Simulation summary

Ba2CaSeO6 (110) surface (space group Fm-3m, #225), 5.8 Å slab / HISS+SOC / electron affinity 2.4 eV
SC16 GaAs (001) surface, 10.4 Å slab / DFT-r2SCAN / electron affinity 4.1 eV; vs lab value: GaAs (cubic, F-43m): electron affinity 4.07 eV
BaPdO3 (100) surface (space group C2/m, #12), 19.5 Å slab / DFT-PBEsol / electron affinity 2.5 eV
WSSe (space group Pnma, #62), 2D slab, 2-layer stack / rMS-RPBEl / electron affinity 3.5 eV
CaTi2WO8 (space group C2/m), (100) surface, 7.0 Å film / MGGAC / electron affinity 4.4 eV
In6P2As3Sb (110) surface (space group P2/m, #10), 3.4 Å slab / DFT-HSE06 (remark: doubtful: this k-mesh is coarse for a metal) / electron affinity 4.4 eV
LiMnIrO6 (11-20) surface (space group P312, #149), 5.0 Å slab / DFT-PBEsol (remark: doubtful) / electron affinity 6.1 eV
RbKAu2 (110) surface (space group Amm2, #38), 10.0 Å slab / DFT-HSE06 / electron affinity 2.4 eV